Relaxed structures from a DFT study of an Al vacancy near the interface of Al2O3 on Al0.25Ga0.75N(0001)

They can include metastable forms and reference structures, such as a clean host or a free molecule. Learned potentials proposed many of the starting structures, and made any amorphous part.

A periodic cell (Al70Ga56H4N75O79, charge +2, net moment 1 μB), relaxed in r2SCAN:
284
Lattice="11.4785 0 0 -0.4415 11.47 0 -0.3357 -0.4538 23.5157" pbc="T T T"
N 3.504 0.886 0.035
N 5.582 3.173 0.034
N 2.534 3.997 0.13
N 10.96 4.789 0.144
N 7.857 5.486 0.082
N 0.813 10.086 0.084
N 0.364 1.682 0.216
N 8.736 2.391 0.158
N 4.72 6.285 0.238
N 6.932 8.583 0.21
N 6.545 0.159 0.338
N 1.742 7.079 0.302
N 10.051 7.838 0.33
N 3.959 9.32 0.299
N 9.128 10.927 0.321
Al 5.184 1.454 0.745
Ga 2.186 2.179 0.741
Ga 7.36 3.715 0.699
Ga 10.482 3.003 0.774
Ga 4.324 4.459 0.782
Ga 1.229 5.255 0.829
Ga 9.578 6.001 0.83
Ga 6.551 6.755 0.805
Ga 2.572 10.621 0.784
Ga 10.964 11.338 0.819
Al 8.294 0.714 0.889
Al 3.49 7.567 0.88
Ga 0.359 8.35 0.872
Ga 8.682 9.095 0.905
Al 5.678 9.831 0.889
N 5.166 1.402 2.69
N 2.147 2.178 2.723
N 10.509 2.979 2.728
N 7.393 3.732 2.7
N 4.309 4.496 2.741
N 2.545 10.678 2.747
N 8.242 0.69 2.77
N 1.234 5.314 2.781
N 9.607 6.025 2.787
N 6.52 6.804 2.758
N 3.39 7.566 2.765
N 0.386 8.316 2.815
N 8.725 9.102 2.826
N 5.66 9.899 2.774
N 10.943 11.381 2.766
Al 6.503 0.195 3.347
Ga 5.633 3.205 3.33
Al 3.437 0.941 3.352
Ga 0.356 1.706 3.366
Ga 8.727 2.482 3.367
Ga 2.541 3.989 3.355
Ga 10.943 4.758 3.397
Ga 7.826 5.51 3.374
Ga 4.749 6.291 3.366
Al 1.671 7.057 3.397
Ga 10.062 7.82 3.403
Ga 6.955 8.586 3.418
Ga 3.864 9.373 3.363
Ga 0.798 10.124 3.411
Ga 9.159 10.901 3.408
N 6.516 0.205 5.25
N 3.389 0.912 5.286
N 0.293 1.739 5.336
N 8.768 2.497 5.333
N 5.63 3.239 5.293
N 2.527 4.004 5.317
N 7.795 5.566 5.334
N 4.783 6.335 5.326
N 1.64 7.062 5.301
N 3.824 9.409 5.321
N 10.912 4.728 5.365
N 10.02 7.863 5.364
N 6.983 8.581 5.374
N 0.801 10.146 5.368
N 9.159 10.86 5.371
Ga 8.275 0.703 5.94
Ga 5.175 1.454 5.891
Ga 2.075 2.223 5.928
Ga 7.4 3.757 5.924
Ga 4.307 4.533 5.898
Ga 9.587 6.049 5.932
Al 6.513 6.832 5.927
Ga 3.414 7.598 5.919
Ga 5.628 9.891 5.905
Al 2.524 10.638 5.931
Ga 11.369 -0.062 5.98
Al 10.485 2.983 5.958
Ga 1.204 5.283 5.964
Ga 0.326 8.352 5.965
Al 8.72 9.111 5.956
N 4.248 4.53 7.845
N 6.503 6.849 7.826
N 5.576 9.92 7.845
N 8.269 0.741 7.914
N 5.146 1.479 7.861
N 2.033 2.265 7.935
N 10.476 2.939 7.88
N 7.412 3.732 7.885
N 9.59 6.046 7.883
N 3.403 7.651 7.869
N 0.315 8.361 7.942
N 8.736 9.14 7.865
N 2.51 10.62 7.864
N -0.086 -0.015 7.968
N 1.228 5.268 7.958
Ga 3.372 0.95 8.364
Ga 5.603 3.278 8.443
Ga 4.722 6.338 8.434
Ga 6.484 0.216 8.5
Al 0.305 1.73 8.538
Al 8.721 2.49 8.472
Al 2.554 4.011 8.473
Ga 10.88 4.758 8.508
Ga 7.809 5.557 8.471
Ga 1.662 7.104 8.518
Ga 10.019 7.821 8.534
Ga 6.935 8.666 8.46
Al 3.854 9.404 8.461
Ga 9.164 10.921 8.541
Ga 0.749 10.133 8.581
N 3.968 9.405 10.293
N 3.439 0.857 10.446
N 8.741 2.525 10.363
N 5.564 3.326 10.386
N 2.625 4.017 10.393
N 7.761 5.576 10.427
N 4.703 6.322 10.363
N 6.935 8.757 10.405
N 6.443 0.249 10.473
N 0.288 1.73 10.509
N 10.847 4.74 10.49
N 1.65 7.122 10.513
N 9.992 7.763 10.493
N 9.152 10.948 10.528
O 0.403 10.028 10.572
Ga 7.361 3.775 10.942
Ga 1.201 5.279 10.876
Ga 6.448 6.92 10.925
N 2.743 11.209 10.948
Al 4.346 4.61 11.021
Ga 3.459 7.719 10.994
Ga 8.726 9.142 11.046
Al 5.57 9.958 11.019
Ga 8.229 0.756 11.071
Ga 5.233 1.59 11.094
Ga 1.983 2.376 11.134
Al 10.41 2.995 11.059
Ga 9.48 6.019 11.183
Ga 0.237 8.235 11.198
Ga 11.29 -0.011 11.284
H 8.247 0.805 12.607
O 1.132 5.064 12.701
O 6.538 7.366 12.7
O 7.238 3.38 12.765
O 4.641 4.755 12.801
O 3.838 7.558 12.806
O 5.345 9.984 12.789
O 4.713 1.967 12.851
O 10.362 2.989 12.882
O 9.092 8.954 12.893
O 1.835 2.476 12.983
O 8.957 6.119 13.037
O 0.204 7.949 13.137
O -0.06 -0.003 13.426
O 3.087 -0.058 13.545
Al 8.083 7.627 13.521
Al 8.669 2.847 13.734
Al 5.558 3.352 13.677
Al 0.487 3.649 13.659
Al 5.307 8.301 13.725
Al 3.943 6.085 13.789
Al 0.814 6.399 13.817
Al 4.233 10.765 13.925
Al 3.202 1.878 14.037
Al 10.453 8.952 14.214
Al 1.528 -0.253 14.341
O 8.588 1.248 14.621
O -0.407 5.352 14.575
O 2.383 6.198 14.654
Al 10.134 0.372 14.846
Al 9.29 5.674 14.825
O 6.968 8.485 14.759
O 4.076 3.327 14.886
O 5.08 6.759 14.92
O 4.305 9.335 14.934
O 5.222 0.572 15.043
O 8.997 3.92 15.04
O 6.648 2.878 15.091
O 9.625 7.551 15.074
O 0.606 9.724 15.174
O 9.403 10.152 15.173
O 2.048 1.104 15.392
O 0.909 3.45 15.355
Al 6.949 1.099 15.469
O 7.51 5.799 15.564
Al 7.935 9.49 15.878
Al 6.485 7.172 16.034
O 10.788 1.265 16.232
Al 7.495 4.067 16.204
Al -0.091 4.752 16.314
O 7.004 10.896 16.272
Al 2.357 6.372 16.427
Al 0.957 2.028 16.543
Al 4.314 3.829 16.589
Al 4.052 9.036 16.625
O 2.51 8.137 16.694
Al 4.672 0.809 16.753
O 0.717 6.198 16.825
Al 0.972 9.106 16.827
O 9.737 5.628 16.863
Al 9.632 7.42 17.033
O 7.963 8.128 17.011
O 6.294 1.382 17.19
O 5.924 4.355 17.236
O 5.305 7.908 17.243
O 3.822 2.259 17.282
O 3.254 5.109 17.266
O 10.797 8.765 17.316
O 4.017 10.652 17.413
O -0.088 3.364 17.492
Al 9.858 2.227 17.634
O 8.588 3.505 17.591
Al 7.281 0.16 17.89
O 8.821 0.837 18.174
O 1.557 1.397 18.202
O 1.597 9.8 18.376
Al 9.108 5.016 18.543
O 9.768 7.151 18.902
Al 3.284 2.24 19.008
Al 5.085 7.547 18.972
Al 10.302 9.154 19.024
Al 5.899 4.507 19.062
O 5.998 10.695 19.128
Al 1.561 -0.109 19.166
O 8.711 9.968 19.231
O -0.587 10.877 19.195
O 10.551 2.022 19.338
Al 0.302 3.304 19.326
O 2.123 3.637 19.254
Al 2.934 5.238 19.271
O 4.662 5.883 19.292
O 1.706 6.569 19.334
O 3.774 8.714 19.285
Al 4.174 10.537 19.34
O 10.694 4.808 19.441
Al 9.9 0.357 19.511
O 3.485 0.48 19.529
O 7.567 5.021 19.536
O 4.822 3.171 19.594
Al 1.973 8.361 19.564
Al -0.167 6.545 19.697
O 6.515 7.961 19.826
Al 7.156 9.536 19.758
O 0.166 8.412 19.993
O 1.619 -0.373 21.048
O 9.271 0.518 21.215
O 6.738 1.986 21.211
O 0.527 3.457 21.223
O 3.044 5.049 21.204
O 4.041 10.497 21.256
O 3.373 2.193 21.388
O 5.814 4.684 21.434
O 2.083 8.569 21.38
Al 5.255 2.85 21.452
O 8.959 3.747 21.475
Al 7.612 5.023 21.526
O 10.825 6.242 21.453
O 7.257 9.636 21.519
Al 3.209 0.354 21.586
O 8.033 6.81 21.605
O 4.837 7.534 21.618
O 10.037 9.178 21.623
Al 0.494 9.491 21.656
Al 8.349 2.026 21.782
Al 2.224 3.556 21.762
Al 10.609 4.432 21.756
Al 6.639 7.958 21.791
Al 4.477 5.796 21.894
Al 9.644 7.433 22.015
Al 3.695 8.891 21.962
Al 8.764 10.391 22.014
H 0.029 1.215 22.71
H 6.232 -0.322 22.828
H 1.38 6.647 22.797

A periodic cell (Al70Ga56H4N75O79, charge +1, net moment 2 μB), relaxed in r2SCAN:
284
Lattice="11.4785 0 0 -0.4415 11.47 0 -0.3357 -0.4538 23.5157" pbc="T T T"
N 3.508 0.884 0.031
N 5.585 3.172 0.03
N 2.536 3.996 0.126
N 10.962 4.789 0.137
N 7.86 5.485 0.078
N 0.817 10.087 0.08
N 0.367 1.681 0.212
N 8.739 2.39 0.155
N 4.723 6.285 0.234
N 6.936 8.583 0.207
N 6.549 0.158 0.334
N 1.745 7.08 0.298
N 10.055 7.838 0.324
N 3.965 9.32 0.297
N 9.132 10.926 0.317
Al 5.187 1.453 0.746
Ga 2.189 2.178 0.74
Ga 7.362 3.715 0.701
Ga 10.485 3.003 0.773
Ga 4.325 4.459 0.78
Ga 1.231 5.255 0.825
Ga 9.581 6.001 0.829
Ga 6.554 6.754 0.805
Ga 2.576 10.621 0.785
Ga 10.968 11.337 0.82
Al 8.298 0.713 0.889
Al 3.493 7.568 0.878
Ga 0.362 8.352 0.871
Ga 8.687 9.094 0.904
Al 5.683 9.831 0.89
N 5.168 1.403 2.685
N 2.149 2.178 2.717
N 10.509 2.98 2.723
N 7.393 3.733 2.696
N 4.31 4.497 2.735
N 2.547 10.679 2.742
N 8.243 0.69 2.767
N 1.234 5.316 2.774
N 9.607 6.027 2.782
N 6.522 6.806 2.753
N 3.391 7.567 2.76
N 0.387 8.32 2.81
N 8.727 9.104 2.823
N 5.662 9.9 2.771
N 10.945 11.381 2.764
Ga 5.633 3.205 3.332
Al 6.504 0.196 3.35
Al 3.438 0.942 3.356
Ga 0.357 1.707 3.37
Ga 8.727 2.483 3.369
Ga 2.542 3.99 3.356
Ga 10.943 4.76 3.396
Ga 7.827 5.512 3.377
Ga 4.75 6.292 3.366
Al 1.671 7.059 3.394
Ga 10.064 7.822 3.406
Ga 6.956 8.588 3.422
Ga 3.865 9.376 3.369
Ga 0.802 10.128 3.419
Ga 9.161 10.902 3.412
N 6.515 0.207 5.246
N 3.388 0.914 5.28
N 0.292 1.743 5.332
N 8.764 2.498 5.329
N 5.628 3.24 5.286
N 2.526 4.008 5.308
N 7.792 5.569 5.331
N 4.783 6.337 5.319
N 1.637 7.065 5.29
N 3.821 9.413 5.319
N 10.908 4.731 5.357
N 10.019 7.867 5.36
N 6.984 8.583 5.371
N 0.806 10.151 5.371
N 9.16 10.863 5.37
Ga 8.271 0.704 5.947
Ga 5.17 1.455 5.9
Ga 2.078 2.225 5.941
Ga 7.395 3.758 5.928
Ga 4.305 4.535 5.9
Ga 9.585 6.053 5.935
Al 6.511 6.835 5.932
Ga 3.41 7.599 5.92
Ga 5.625 9.894 5.913
Ga 11.371 -0.058 5.989
Al 10.482 2.985 5.958
Ga 1.201 5.287 5.961
Ga 0.327 8.355 5.968
Al 8.719 9.114 5.962
Al 2.53 10.647 5.956
N 4.245 4.531 7.838
N 6.501 6.853 7.825
N 5.576 9.921 7.841
N 8.265 0.742 7.914
N 5.146 1.483 7.852
N 2.029 2.279 7.923
N 10.465 2.946 7.873
N 7.406 3.735 7.882
N 1.216 5.276 7.942
N 9.583 6.052 7.88
N 3.396 7.643 7.853
N 0.314 8.366 7.934
N 8.736 9.145 7.866
N 2.522 10.633 7.883
N -0.084 -0.007 7.969
Ga 3.377 0.967 8.433
Ga 4.716 6.34 8.441
Ga 6.472 0.215 8.507
Al 0.305 1.745 8.536
Al 8.713 2.492 8.476
Ga 5.595 3.276 8.45
Al 2.545 4.027 8.472
Ga 10.873 4.763 8.506
Ga 7.802 5.559 8.475
Ga 1.66 7.107 8.519
Ga 10.02 7.826 8.537
Ga 6.931 8.672 8.472
Al 3.859 9.389 8.504
Ga 9.165 10.928 8.549
Ga 0.762 10.137 8.589
N 4.017 9.296 10.288
N 3.339 1.1 10.444
N 8.724 2.525 10.365
N 5.553 3.307 10.391
N 2.603 4.082 10.381
N 7.753 5.567 10.428
N 4.718 6.284 10.361
N 6.963 8.753 10.412
N 6.42 0.234 10.474
N 0.27 1.767 10.495
N 10.832 4.745 10.485
N 1.643 7.121 10.509
N 9.987 7.752 10.495
O 0.331 9.984 10.527
N 9.153 10.965 10.534
Ga 7.34 3.765 10.943
Ga 1.185 5.292 10.873
Ga 6.442 6.923 10.912
N 2.824 -0.006 10.973
Al 4.337 4.596 11.015
Ga 3.474 7.688 10.987
Ga 8.742 9.153 11.041
Al 5.544 9.926 11.007
Ga 8.204 0.752 11.073
Ga 5.16 1.556 11.07
Ga 2.006 2.403 11.095
Al 10.398 2.997 11.05
Ga -0.15 0.01 11.238
Ga 9.467 6.014 11.175
Ga 0.234 8.222 11.191
H 8.218 0.819 12.609
O 1.106 5.067 12.702
O 6.523 7.351 12.697
O 7.247 3.397 12.776
O 4.633 4.733 12.803
O 3.825 7.524 12.816
O 5.356 9.962 12.792
O 4.732 1.946 12.865
O 10.363 2.995 12.879
O 9.092 8.956 12.897
O 1.845 2.49 12.969
O 8.954 6.129 13.04
O 0.202 7.951 13.141
O -0.049 0.007 13.445
Al 8.067 7.633 13.499
O 3.113 -0.065 13.576
Al 0.508 3.622 13.635
Al 8.682 2.853 13.731
Al 5.566 3.338 13.668
Al 5.289 8.282 13.712
Al 3.936 6.059 13.796
Al 0.81 6.4 13.816
Al 4.257 10.757 13.924
Al 3.208 1.871 14.01
Al 10.452 8.947 14.211
Al 1.54 -0.254 14.338
O 8.608 1.254 14.628
O -0.413 5.391 14.605
O 2.372 6.179 14.668
Al 10.153 0.369 14.838
Al 9.285 5.688 14.819
O 6.968 8.471 14.759
O 4.081 3.318 14.888
O 5.075 6.739 14.928
O 4.305 9.321 14.933
O 5.259 0.55 15.049
O 9.005 3.929 15.041
O 6.654 2.872 15.097
O 9.624 7.559 15.095
O 0.62 9.725 15.18
O 9.411 10.152 15.175
O 0.884 3.449 15.346
O 2.048 1.114 15.387
Al 6.97 1.095 15.468
O 7.513 5.796 15.576
Al 7.945 9.478 15.869
Al 6.482 7.166 16.028
O 10.793 1.254 16.242
Al 7.502 4.062 16.198
Al -0.102 4.75 16.313
O 7.023 10.888 16.272
Al 2.351 6.355 16.437
Al 0.958 2.028 16.532
Al 4.325 3.82 16.584
Al 4.051 9.026 16.62
Al 4.69 0.801 16.743
O 2.509 8.124 16.704
Al 0.979 9.11 16.828
O 9.729 5.63 16.898
O 0.724 6.164 16.88
Al 9.63 7.423 17.046
O 7.961 8.133 17.023
O 6.308 1.374 17.195
O 5.932 4.347 17.239
O 5.305 7.902 17.243
O 3.838 2.248 17.281
O 3.265 5.099 17.273
O 10.808 8.764 17.32
O 4.024 10.645 17.412
O -0.089 3.359 17.495
Al 9.867 2.209 17.629
O 8.591 3.481 17.587
Al 7.293 0.148 17.886
O 8.829 0.828 18.181
O 1.565 1.397 18.201
O 1.61 9.801 18.378
Al 9.106 4.976 18.541
O 9.782 7.191 18.924
Al 3.286 2.234 18.998
Al 5.092 7.543 18.97
Al 10.31 9.143 19.031
Al 5.901 4.501 19.06
O 6.006 10.685 19.125
Al 1.568 -0.11 19.165
O 8.722 9.969 19.243
O -0.578 10.873 19.197
O 10.557 2.016 19.34
Al 0.305 3.301 19.323
O 2.127 3.632 19.255
Al 2.941 5.233 19.267
O 4.67 5.88 19.296
O 1.719 6.568 19.349
O 3.784 8.712 19.289
Al 4.181 10.535 19.334
O 10.69 4.806 19.448
Al 9.907 0.349 19.514
O 3.493 0.478 19.53
O 7.571 5.01 19.535
O 4.822 3.168 19.595
Al 1.985 8.361 19.567
Al -0.16 6.547 19.692
O 6.523 7.952 19.825
Al 7.166 9.526 19.753
O 0.186 8.419 20.003
O 1.627 -0.372 21.047
O 9.276 0.517 21.217
O 6.741 1.985 21.209
O 0.531 3.455 21.22
O 3.051 5.043 21.203
O 4.052 10.498 21.254
O 3.379 2.19 21.39
O 5.819 4.682 21.433
O 2.097 8.572 21.384
Al 5.257 2.848 21.452
O 8.963 3.744 21.473
Al 7.615 5.019 21.529
O 10.835 6.242 21.452
O 7.261 9.631 21.516
Al 3.217 0.352 21.585
O 8.039 6.805 21.602
O 4.844 7.532 21.617
O 10.042 9.177 21.62
Al 10.614 4.433 21.749
Al 0.504 9.489 21.654
Al 8.352 2.023 21.782
Al 2.229 3.552 21.759
Al 6.645 7.955 21.791
Al 4.481 5.795 21.891
Al 9.651 7.432 22.009
Al 3.707 8.893 21.962
Al 8.768 10.387 22.011
H 0.031 1.213 22.706
H 6.235 -0.323 22.824
H 1.382 6.649 22.792

A periodic cell (Al70Ga56H4N75O79, charge +4, net moment 1 μB), relaxed in HSE06:
284
Lattice="11.4785 0 0 -0.4415 11.47 0 -0.3357 -0.4538 23.5157" pbc="T T T"
N 3.501 0.887 0.048
N 5.581 3.173 0.05
N 2.536 3.994 0.138
N 10.96 4.789 0.142
N 7.854 5.489 0.088
N 0.815 10.091 0.1
N 0.367 1.684 0.233
N 8.737 2.393 0.167
N 4.719 6.286 0.244
N 6.928 8.585 0.213
N 1.74 7.08 0.309
N 10.05 7.842 0.335
N 3.949 9.321 0.3
N 9.129 10.929 0.327
N 6.542 0.16 0.351
Al 5.183 1.455 0.749
Ga 2.189 2.18 0.747
Ga 7.361 3.717 0.694
Ga 10.483 3.007 0.77
Ga 4.324 4.462 0.778
Ga 1.228 5.256 0.819
Ga 9.579 6.001 0.82
Ga 6.551 6.757 0.799
Ga 2.573 10.624 0.79
Ga 10.962 11.341 0.82
Al 8.295 0.716 0.889
Al 3.488 7.565 0.879
Ga 0.359 8.35 0.869
Ga 8.679 9.098 0.899
Al 5.674 9.83 0.882
N 5.167 1.402 2.71
N 2.153 2.178 2.744
N 10.511 2.982 2.73
N 7.399 3.734 2.702
N 4.314 4.497 2.743
N 8.249 0.691 2.774
N 1.236 5.314 2.78
N 9.612 6.025 2.784
N 6.525 6.804 2.759
N 3.395 7.565 2.771
N 0.389 8.318 2.816
N 8.729 9.103 2.826
N 5.662 9.894 2.775
N 2.551 10.679 2.769
N 10.945 11.381 2.772
Al 6.513 0.189 3.329
Ga 0.351 1.707 3.349
Ga 5.641 3.212 3.313
Ga 2.547 3.998 3.34
Ga 3.873 9.368 3.349
Al 3.441 0.94 3.355
Ga 8.731 2.484 3.356
Ga 10.946 4.76 3.385
Ga 7.834 5.512 3.361
Ga 4.758 6.289 3.352
Al 1.672 7.056 3.384
Ga 10.065 7.818 3.387
Ga 6.963 8.582 3.404
Ga 0.796 10.122 3.398
Ga 9.162 10.898 3.397
N 6.537 0.195 5.242
N 3.398 0.911 5.349
N 0.289 1.74 5.331
N 8.771 2.496 5.335
N 5.644 3.247 5.286
N 2.536 4.017 5.314
N 7.807 5.567 5.33
N 4.796 6.326 5.323
N 1.647 7.062 5.298
N 3.842 9.395 5.326
N 10.92 4.729 5.363
N 10.029 7.861 5.357
N 6.995 8.579 5.37
N 0.802 10.143 5.367
N 9.171 10.86 5.37
Ga 5.229 1.464 5.838
Ga 8.294 0.701 5.925
Ga 2.048 2.256 5.877
Al 10.486 2.988 5.945
Ga 7.414 3.764 5.91
Ga 4.317 4.531 5.885
Ga 1.205 5.288 5.949
Ga 9.596 6.052 5.916
Al 6.527 6.829 5.91
Ga 3.425 7.576 5.89
Ga 0.328 8.348 5.944
Al 8.734 9.108 5.939
Ga 5.65 9.884 5.881
Al 2.526 10.597 5.886
Ga 11.375 -0.059 5.963
N 5.183 1.48 7.845
N 4.258 4.518 7.844
N 6.517 6.848 7.819
N 5.6 9.918 7.84
N 8.279 0.736 7.915
N 2.041 2.269 7.942
N 10.488 2.942 7.876
N 7.42 3.737 7.881
N 9.605 6.051 7.874
N 3.421 7.629 7.853
N 0.331 8.366 7.933
N 8.755 9.14 7.857
N 2.529 10.601 7.877
N -0.07 -0.006 7.963
Ga 3.393 0.964 8.005
N 1.237 5.271 7.956
Al 8.73 2.493 8.447
Ga 5.617 3.279 8.426
Ga 4.746 6.32 8.413
Ga 6.964 8.658 8.436
Al 3.886 9.372 8.365
Ga 6.5 0.212 8.486
Al 0.306 1.737 8.536
Al 2.562 4.023 8.468
Ga 10.886 4.761 8.492
Ga 7.829 5.563 8.45
Ga 1.671 7.105 8.493
Ga 10.037 7.819 8.52
Ga 9.182 10.919 8.52
Ga 0.738 10.134 8.554
N 4.127 9.222 10.235
N 8.734 2.528 10.343
N 5.581 3.328 10.374
N 2.621 4.063 10.398
N 7.79 5.598 10.415
N 4.748 6.285 10.352
N 6.967 8.755 10.389
N 6.452 0.242 10.483
N 0.272 1.753 10.52
N 10.848 4.753 10.48
N 1.664 7.154 10.498
N 10.031 7.779 10.485
N 9.197 10.937 10.51
O 0.488 10.074 10.601
N 3.149 0.679 10.717
Ga 7.395 3.816 10.917
Ga 1.176 5.338 10.871
Ga 6.479 6.92 10.932
Ga 8.303 0.746 11.044
Al 4.36 4.594 11.031
Ga 3.48 7.586 11.007
Ga 8.761 9.137 11.045
Al 10.379 3.021 11.056
Al 5.665 9.946 11.06
N 2.741 11.119 11.084
Ga 1.811 2.595 11.22
Ga 9.5 6.045 11.193
Ga 0.258 8.265 11.212
Ga 11.301 0 11.324
Ga 5.556 1.687 11.26
H 8.257 0.765 12.585
O 7.174 3.264 12.704
O 1.111 5.078 12.688
O 6.55 7.408 12.691
O 4.662 1.97 12.83
O 4.642 4.745 12.811
O 3.847 7.545 12.804
O 5.288 10.001 12.783
O 10.317 3.003 12.869
O 9.102 8.954 12.884
O 1.786 2.51 13.03
O 8.942 6.115 13.027
O 0.215 7.952 13.136
O -0.061 -0.01 13.408
O 3.062 -0.075 13.547
Al 8.096 7.633 13.545
Al 8.616 2.831 13.735
Al 5.516 3.343 13.716
Al 0.399 3.711 13.705
Al 5.311 8.296 13.748
Al 3.952 6.082 13.804
Al 0.814 6.403 13.836
Al 4.211 10.759 13.974
Al 3.142 1.893 14.086
Al 10.449 8.954 14.22
Al 1.503 -0.264 14.365
O -0.418 5.323 14.542
O 8.56 1.229 14.592
O 2.392 6.19 14.646
Al 9.277 5.665 14.837
O 6.963 8.5 14.758
Al 10.109 0.379 14.863
O 4.059 3.312 14.899
O 5.093 6.768 14.911
O 8.957 3.918 15.012
O 9.604 7.552 15.047
O 4.307 9.325 14.951
O 5.207 0.583 15.05
O 6.647 2.88 15.075
O 0.581 9.711 15.182
O 9.396 10.156 15.165
O 2.015 1.105 15.39
O 0.889 3.458 15.37
Al 6.944 1.095 15.484
O 7.499 5.806 15.566
Al 7.934 9.495 15.885
Al 6.489 7.183 16.048
O 10.759 1.286 16.23
Al 7.487 4.078 16.219
Al -0.096 4.763 16.326
O 7.015 10.907 16.282
Al 2.36 6.375 16.424
Al 0.928 2.036 16.563
Al 4.3 3.823 16.617
O 0.7 6.249 16.742
O 2.508 8.138 16.686
Al 4.048 9.031 16.652
Al 4.677 0.808 16.779
O 9.746 5.615 16.798
Al 0.952 9.067 16.832
Al 9.618 7.398 17.031
O 7.958 8.122 16.998
O 6.299 1.385 17.188
O 5.913 4.348 17.238
O 3.818 2.249 17.294
O 3.233 5.105 17.262
O 5.299 7.898 17.252
O 10.766 8.747 17.326
O 4.016 10.651 17.42
O -0.089 3.377 17.505
O 8.589 3.548 17.597
Al 9.841 2.263 17.663
Al 7.282 0.167 17.906
O 8.812 0.86 18.192
O 1.546 1.402 18.203
O 1.562 9.786 18.372
Al 9.116 5.081 18.569
O 9.722 7.01 18.859
Al 3.288 2.241 19.029
Al 5.071 7.546 18.988
Al 10.321 9.221 19.011
Al 5.896 4.507 19.074
O 5.994 10.696 19.131
Al 1.569 -0.103 19.166
O 8.713 9.966 19.227
O -0.589 10.911 19.198
O 10.545 2.036 19.347
Al 0.31 3.297 19.342
O 2.128 3.632 19.269
Al 2.925 5.238 19.292
O 4.651 5.879 19.292
O 1.685 6.561 19.316
O 3.752 8.713 19.277
Al 4.168 10.531 19.353
Al 9.895 0.383 19.525
O 3.471 0.471 19.525
O 10.703 4.784 19.464
O 7.555 5.022 19.549
O 4.824 3.168 19.6
Al 1.944 8.353 19.559
Al -0.19 6.528 19.701
O 6.498 7.975 19.836
Al 7.157 9.541 19.767
O 0.118 8.384 19.964
O 1.614 -0.377 21.051
O 9.266 0.522 21.222
O 6.732 1.986 21.229
O 0.53 3.449 21.235
O 3.037 5.051 21.213
O 4.022 10.489 21.258
O 3.375 2.186 21.388
O 5.806 4.683 21.444
O 2.051 8.565 21.37
Al 5.255 2.851 21.459
O 8.951 3.748 21.487
Al 7.606 5.025 21.526
O 10.807 6.242 21.454
O 7.266 9.634 21.524
Al 3.201 0.349 21.594
O 8.025 6.816 21.611
O 4.823 7.535 21.62
O 10.048 9.188 21.637
Al 10.605 4.428 21.745
Al 0.484 9.501 21.674
Al 8.342 2.031 21.791
Al 2.226 3.551 21.765
Al 6.631 7.962 21.792
Al 4.473 5.796 21.899
Al 9.637 7.438 22.02
Al 3.669 8.883 21.956
Al 8.767 10.395 22.019
H 0.037 1.222 22.729
H 6.228 -0.317 22.842
H 1.384 6.651 22.805
